Fe2Pt3Ni3 (P4mm), +1% (001) biaxial strain by GGA-PBEsol → net magnetization 1.15 μ_B/atom
Ca6SiGeO2 (Imm2), under uniaxial strain of +2.4% in the [100] direction by MACE-MPA-0 (machine-learned potential) → volume 22.0 A^3/atom